DFT results

compound & symmetry & system & method & Bi solution energy E$_{sol}$ [eV] & solution energy of Bi at the solubility limit [eV] & Bi-induced volume change per dopant atom [Å3] \\
\hline
ScHfN$_{2}$ & R$\bar{3}$m, no. 166 & dilute Bi solute & r2SCAN & 5.34 & 5.34 & 9.6 \\